Computed values

r²SCAN run on Cl transport along the Σ11 (113)/[1-10] symmetric tilt grain boundary in face-centred cubic Rh (remark: this method missed its lab check) finished: energy of Cl in the substitutional position above its ground-state configuration there = 0.00 eV, energy of the Cl–vacancy pair on the Rh lattice sites above the Cl ground-state configuration there = 0.51 eV, ΔE_int for Cl (interstitial or interstitialcy, relative to the most stable Cl state there) = 1.74 eV